Calculations on hexagonal LaRu(11-20) (P63/mmc) (slab thickness = 7.3 Å) with DFT-PBEsol yield a surface energy of 1.2 J/m².

With hybrid DFT (HSE06), we obtain for a neutral La-site vacancy in rhombohedral La2FePdO6 (R-3) (30-atom cell, μ_i = μ_i(pure element)) (remark: not the ground state; doubtful: it includes the strain energy of another functional's geometry) a defect formation energy of 8.2 eV.